First-principles data

We ran r²SCAN+rVV10 on Cs2AgNbSe4 [Fddd] and found that its field gradient Vzz (Cs) is 1.65 ×10²¹ V/m², its field gradient's asymmetry (Cs) is 0.38, its quadrupole coupling size (Cs) is 0.137 MHz, its highest NQR line (Cs) is 0.029 MHz, its field gradient Vzz (Ag) is -4.44 ×10²¹ V/m² and its field gradient's asymmetry (Ag) is 0.21. We ran r²SCAN+SOC on ZrCuSiAs-type LaMnAsO [P4/nmm] and found that its magnetic anisotropy constant is 0.36 MJ/m³ and its magnetic anisotropy energy is 0.17 meV per magnetic atom.